At the DFT (PBE) level, HfO₉Pb₃Ti₂ (P4/mmm, No. 123) (remark: doubtful: it includes the strain energy of another functional's geometry) shows a formation energy per atom of -2.37 eV/atom.
According to r2SCAN meta-GGA, Al₃CuPt (P3m1, No. 156) (+2% equibiaxial strain in (0001), other strain components zero) has a lowest optical phonon frequency at Γ (imaginary shown as negative) of 103.2 cm^-1.
According to PBE+D3(BJ), KNa₂Se₃ (Amm2, No. 38) (keeping the Na₂KS₃ lattice) (remark: doubtful) has a DOS within ~0.4 eV of E_F of 0.235 states/eV per atom.
According to SevenNet-l3i5 (machine-learned potential), GaInLu₃N₅ (R3m, No. 160) (remark: without LO-TO splitting) has an ω_max(Γ) of 605 cm^-1.